formula, space group, system, theory, remark, result
SnMnKCl5, C2/c, -, r2SCAN + spin-orbit coupling, -, Mn orbital magnetic moment (spin quantization axis along [1 0 0.14]) 0.005 μB; μ_orb of Mn (spins ∥ b) 0.005 μB
SrNi3Ir2, Cmcm, -, r2SCAN, -, EFG Vzz (Ir) -12.1 ×10²¹ V/m²; Ir quadrupolar asymmetry parameter ηQ 0.64
Cr3Nb on amorphous SiO2, -, -, r2SCAN, a learned potential made the glass, unrelaxed W_sep 1.747 J/m²
barium yttrium ruthenium oxide (Ba2YRuO6), Fm-3m, -, r2SCAN + spin-orbit coupling, -, orbital moment per Ru atom (M ∥ c) -0.015 μB; Ru orbital magnetic moment (spin quantization axis along a) -0.014 μB
Sn4AuAg3Sr2, P-4m2, 197Au Mössbauer spectrum, r2SCAN, -, quadrupolar splitting for Au -0.30 mm/s; EFG Vzz (Au) -2.83 ×10²¹ V/m²; Au quadrupolar asymmetry parameter ηQ 0.00
Cu2Ba2O5, Pna21, -, r2SCAN + spin-orbit coupling, "The undoped crystal's own electrons and holes change the coefficient by 10 μV/K or more up to 10¹⁹ per cm³ at 900 K, and the second set's often at heavier doping and lower temperature too. Those values, of which some even have their sign reversed, hang on the gap, and on giving electrons and holes the same relaxation time. r2SCAN usually makes a gap too narrow; The holes are so heavy that they may hop rather than move in bands, which the calculation assumes", thermopower of the undoped material at 600 K assuming DOS-proportional scattering -960 μV K⁻¹
La3Fe2Ge2N3, I4/mmm, -, r2SCAN + spin-orbit coupling, -, Fe orbital magnetic moment (spin quantization axis along a) 0.050 μB
Hf3MnN4, I4/mmm, -, r2SCAN + spin-orbit coupling, -, Mn orbital moment for magnetization along [110] 0.007 μB; Mn orbital moment for magnetization along [1 −1 0] 0.007 μB